{"compound": "reduced-density amorphous InGaZnO4 (ρ = 5.24 g cm⁻³)", "system": "Zn atom (bonded to 5 O; to 4 O without the defect; 2.46 Å from the defect) at interstitial H (charge -1; as a hydroxyl; nearest metals Ga at 2.4 Å, Zn at 2.5 Å, Zn at 2.5 Å, In at 2.6 Å and In at 3.1 Å)", "method": "r²SCAN", "remark": "such values missed their lab check; a learned potential made the glass; metals trap two of the electrons, and in HSE06 such forms are almost never as stable as charge +1; includes a lasting rearrangement of the glass", "nuclear quadrupole coupling constant C_Q of ⁶⁷Zn [MHz]": 33.6, "asymmetry parameter of the nuclear quadrupole interaction": 0.18}